Task: estimate the TM result for the (001) surface of tetragonal PtCu intermetallic [I4<sub>1</sub>/amd] (film thickness 20.9 Å).
Answer: density of electronic states g(E) within roughly 0.2 eV on either side of the Fermi level 0.993 states/eV per atom